Computed values

MnFe, (101) film, about 8 Å thick ({111} on the underlying cubic axes), with Pt for the outermost Mn
functional: DFT (PBEsol)
remark: doubtful: the cells may be in different spin or electronic states, so their differences needn't come from the stated change
DOS near E_F (about ±0.2 eV): 1.194 states/eV per atom

orthorhombic NbWSi4 (space group Cmmm)
functional: r2SCAN meta-GGA
DOS near E_F (about ±0.2 eV): 0.238 states/eV per atom

beta-ZrSi (space group Cmcm), (110) surface, 10.5 Å film
functional: DFT (PBE)
DOS near E_F (about ±0.2 eV): 0.681 states/eV per atom

C49 titanium disilicide(001), 5.3 Å thin film
functional: DFT (PBEsol)
DOS near E_F (about ±0.2 eV): 0.454 states/eV per atom